At the PET-OMat-S (machine-learned potential) level, CoPd2Ni [Cmmm] shows a shear modulus (VRH average) of 74.91 GPa, a VRH-averaged elastic modulus E of 193.6 GPa, a maximum zone-centre vibrational frequency of the computational cell of 244.0 cm⁻¹, a Voigt-Reuss-Hill Poisson ratio ν_VRH of 0.292, an isotropic aggregate VP of 4.959 km s⁻¹ and a speed of sound (shear waves, polycrystal) of 2.687 km s⁻¹.